First-principles data

w-AlN, silicon replacing aluminum next to an aluminum vacancy, charge +1, spin 3/2, about C1 symmetry, nucleus: N with 3 Al at 1.87 to 1.89 Å, with the most spin by HSE06 (remark: the ground state is unsure) => ¹⁴N A-tensor eigenvalue of smallest magnitude -3.32 MHz, ¹⁴N A-tensor eigenvalue of intermediate magnitude -3.36 MHz, largest-magnitude principal component of the nitrogen-14 hyperfine interaction 34.3 MHz, core-polarization correction to the ¹⁴N Fermi-contact hyperfine coupling -12.5 MHz
hexagonal GaN, molybdenum replacing gallium, charge +1, spin 1, about C3v symmetry, nucleus: N with 4 Ga at 1.93 to 1.96 Å, 4.49 Å from the atom with the most spin, mean of 6 alike by HSE06 => ¹⁴N A-tensor eigenvalue of smallest magnitude 0.35 MHz, ¹⁴N A-tensor eigenvalue of intermediate magnitude 0.38 MHz, largest-magnitude principal component of the nitrogen-14 hyperfine interaction 0.67 MHz, core-polarization correction to the ¹⁴N Fermi-contact hyperfine coupling -0.05 MHz